Simulation summary

GaGeF₅ [Immm, No. 71] was studied in r2SCAN, where its electric field gradient Vzz at Ga equals -3.38 ×10²¹ V/m², its asymmetry parameter of the electric field gradient at Ga equals 0.99, its Ga NQCC (absolute value) equals 14.0 MHz, its maximum gallium nuclear quadrupole resonance (NQR) frequency equals 8.04 MHz, its electric field gradient Vzz at Ge equals -5.52 ×10²¹ V/m² and its asymmetry parameter of the electric field gradient at Ge equals 0.76. Y3IrGa3Si2 [P-62m] was studied in r2SCAN, where its real part of the dielectric function at 633 nm equals 8.9 and its imaginary part of the dielectric function at 633 nm equals 26.